According to DFT (r2SCAN), a Zn atom (bonded to 4 O; 3.52 Å from the defect) at an O vacancy holding one H (charge -1; as H on metal; the missing O was bonded to 2 Ga and 2 Zn; nearest metals Zn at 2.0 Å, Ga at 2.0 Å, Zn at 2.0 Å, Ga at 2.4 Å and Zn at 3.3 Å) in a-InGaZnO4 (remark: not checked against measurements; a learned potential made the glass; metals trap two of the electrons, and in HSE06 such forms are almost never as stable as charge +1; without the cell's charged background, about 0.2 eV higher per unit of positive charge; with the core hole its sign may differ) has a Zn 1s binding energy shift in the initial-state approximation, relative to the Zn mean in the pristine film of -0.02 eV and an initial-state contribution to the Zn 1s binding energy shift, referenced to the same atom with no defect present of -0.03 eV.

At the DFT (r2SCAN) level, a Zn atom (bonded to 5 O; 2.21 Å from the defect) at an O vacancy (charge +2; the missing O was bonded to 2 In and 2 Zn; nearest metals Zn at 2.2 Å, In at 2.4 Å, In at 2.5 Å, Zn at 2.7 Å and Ga at 3.4 Å) in amorphous In-Ga-Zn-O (In:Ga:Zn = 3:1:1) (remark: not checked against measurements; a learned potential made the glass; without the cell's charged background, about 0.2 eV higher per unit of positive charge; with the core hole its sign may differ) shows a Zn 1s binding energy shift in the initial-state approximation, relative to the Zn mean in the pristine film of 0.53 eV and an initial-state contribution to the Zn 1s binding energy shift, referenced to the same atom with no defect present of 0.32 eV.